Calculated properties

crystal & symmetry & method & remark & ω_max(Γ) [cm-1] \\
\hline
In4SnSe4 & Pa-3 & r2SCAN+rVV10 & without LO-TO splitting & 220 \\
CdGe2O5 & P-1 & DFT-r2SCAN & without LO-TO splitting & 869 \\
Li2ZnGeO4 & Pmn21 & r2SCANh & without LO-TO splitting & 779 \\
cubic Zn2Ge3O8 & P4332, #212 & r2SCANh & without LO-TO splitting & 790 \\
tetragonal NiRhTeO6 & P42nm, #102 & PBEsol+U & without LO-TO splitting & 729 \\
monoclinic AgMgGaSe3 & Cm, #8 & r2SCAN+rVV10 & without LO-TO splitting & 308 \\
trigonal barium zinc oxide (BaZnO2) & P3121, #152 & PBE0 & without LO-TO splitting & 631 \\
orthorhombic In2AlN3 & Cmc21, #36 & r2SCANh & without LO-TO splitting & 706 \\